Computed values

Crystal & Case & Method & Remark & Energy change on moving the atom from the ninth to the fourth layer, between dimer rows [eV] & E(layer 4, under a dimer row) − E(layer 9) [eV] & Segregation energy from the ninth to the sixth atomic layer, negative if favourable [eV] \\
\hline
Si(001)-(2×1):Br & neutral S atom on Si's site, 2.36 nm² surface cell & HSE06-D3(BJ)//r2SCAN+rVV10 & r2SCAN+rVV10 missed its lab check & 0.08 & -0.14 & -0.02 \\